First-principles data

When a-InGaZnO (In:Ga:Zn = 3:1:2) with one O atom replaced by F (O site, d(In–O) = 2.07, 2.13, 2.15 Å in the defect-free cell, E_F = E_CBM, chemical potentials from ½F2 and ½O2) is calculated with HISS (remark: a learned potential made the glass; not checked against measurements; one site in one model; the ion has left its site, so it's more like an interstitial near a neutral vacancy), the formation energy (charge -1) is 0.06 eV.
We ran harmonic transition-state theory on r²SCAN+rVV10//rev-vdW-DF2 on the reaction Pt(acac)2* → Pt(CH3C(O)CHC(CH2)O)(acac)* + H* on Si-terminated PtSi(011) (axes b < a < c) (acac: acetylacetonate) (remark: the same calculation in rev-vdW-DF2 missed its lab check on barriers) and found that its log10 of the forward rate constant in s⁻¹ (200 °C) is 2.8, its log10 of the forward rate constant in s⁻¹ (300 °C) is 4.2, its log10 of the forward rate constant in s⁻¹ (400 °C) is 5.2, its log10 of the backward rate constant in s⁻¹ (300 °C, per site at unit coverages) is -22.1 and its log10 of the reaction probability per collision from the gas (300 °C) is 0.0.
We ran DFT-r2SCAN on Mo substituting for Al in ordered Ga0.25Al0.75P [#215] (ordered phase of the alloy) (remark: this charge state isn't settled) and found that its distance from the Mo atom to its nearest neighbour, P (charge 0) is 2.37 Å and its displacement of the Mo atom from the lattice site (charge 0) is 0.01 Å.
When Ag on Cd's site in zinc-blende CdS [F-43m] is calculated with DD-RSH-CAM (remark: this charge state isn't settled), the distance from the Ag atom to its nearest neighbour, S (charge +2) is 2.44 Å and the displacement of the Ag atom from the lattice site (charge +2) is 0.59 Å.